Computed values

[r2SCAN meta-GGA] tetragonal Bi2HoO4Br (No. 123), at T = 300 K: median v_g (heat carriers, lowest-κ direction) = 1.3 km s⁻¹, median lifetime of heat-carrying phonons along the direction of lowest thermal conductivity = 42 ps
[r2SCAN meta-GGA] rhombohedral AlCr2C (No. 160): root-mean-square displacement of chromium along the c axis at 298 K = 0.055 Å, rms displacement of Cr perpendicular to c at 298 K = 0.055 Å, root-mean-square displacement of aluminum along the c axis at 298 K = 0.063 Å, rms displacement of Al perpendicular to c at 298 K = 0.074 Å, root-mean-square displacement of carbon along the c axis at 298 K = 0.068 Å, rms displacement of C perpendicular to c at 298 K = 0.059 Å
[r2SCAN meta-GGA] hexagonal GaHf2N (No. 194): phonon energy at which the cumulative resistivity at 77 K reaches 50% of its total = 12 meV
[r2SCAN meta-GGA] monoclinic Cr3RbS5 (No. 12), at T = 300 K: lattice thermal conductivity (k_L) = 6.1 W/mK, phonon thermal conductivity of the isotopically pure crystal = 6.2 W/mK, κ_ph with boundary scattering for 100 nm grains = 4.2 W/mK, phononic thermal diffusivity = 3.2 mm²/s, isochoric volumetric heat capacity = 1.89 MJ/(m³ K), mode-heat-capacity-weighted average anharmonic linewidth as a percentage of frequency = 0.83
[r2SCAN + spin-orbit coupling] Ca2Bi2Se5 (P-3m1), electrons (remark: The undoped crystal's own electrons and holes change the coefficient by 10 μV/K or more up to 10¹⁸ per cm³ at 600 K and up to 10¹⁹ at 900 K, and the second set's often at heavier doping and lower temperature too. Those values hang on the gap, and on giving electrons and holes the same relaxation time. r2SCAN usually makes a gap too narrow. HSE06 gives these bands a gap of 0.72 eV): peak relaxation-time-normalized power factor at 300 K = 2.1 ×10¹⁰ W/(m K² s), peak relaxation-time-normalized power factor at 600 K = 6.6 ×10¹⁰ W/(m K² s), peak relaxation-time-normalized power factor at 900 K = 12 ×10¹⁰ W/(m K² s)
[r2SCAN + spin-orbit coupling] monoclinic Ag2SeF6 (No. 12), conduction electrons: peak relaxation-time-normalized power factor at 300 K = 15 ×10¹⁰ W/(m K² s), peak relaxation-time-normalized power factor at 600 K = 36 ×10¹⁰ W/(m K² s), peak relaxation-time-normalized power factor at 900 K = 47 ×10¹⁰ W/(m K² s)
[r2SCAN meta-GGA] monoclinic Cr5CsS8 (No. 12), at T = 600 K: lattice thermal conductivity (k_L) = 3.4 W/mK, phonon thermal conductivity of the isotopically pure crystal = 3.4 W/mK, κ_ph with boundary scattering for 100 nm grains = 2.8 W/mK, phononic thermal diffusivity = 1.6 mm²/s, isochoric volumetric heat capacity = 2.08 MJ/(m³ K), mode-heat-capacity-weighted average anharmonic linewidth as a percentage of frequency = 1.8
[PBEsol + spin-orbit coupling] Sc2HfAl9 (P4/mmm): relative increase in electrical resistivity with temperature at 300 K = 0.40 % per K, 77 K resistivity = 0.90 uOhm cm, electrical resistivity ρ at 300 K of a 8 nm wire oriented along the most favourable of the three axes = 30 uOhm cm, current-weighted MFP at 300 K = 17 nm, Drude scattering time τ at 300 K = 18 fs, Wiedemann–Franz electronic thermal conductivity at 300 K = 76 W/mK